Crystal, Theory, E_graft [eV per site]
Si(111) terminated with 2/3 F and 1/3 H, DFT (PBEsol), -0.544